{"compound": "MgZrO3 (magnesium zirconate)", "space_group": "R3c", "system": "ion: H, by: interstitial, directions: 3", "method": "a learned potential (on structures that it relaxed and DFT didn't)", "Em (H_i, 3D, MLIP) [eV]": 0.718}